Compound & System & Functional & Remark & Log10 of the backward rate constant in s⁻¹ (300 °C, per site at unit coverages) \\
\hline
decomposition of CH3CH2OH* into CH3CHOH* and H* over Ru(0001) with MeCp preadsorbed at 1.9 × 10¹⁴ cm⁻² & 1.59 nm² surface supercell & harmonic transition-state theory on RPBE//rev-vdW-DF2 & - & 6.4 \\
detachment of the CCHCHCHCH ring from Ir(cyclo[CCHCHCHCH])* on Ir(100), with both the ring and Ir remaining adsorbed & - & harmonic transition-state theory on rev-vdW-DF2 & this method missed its lab check on barriers & 10.3 \\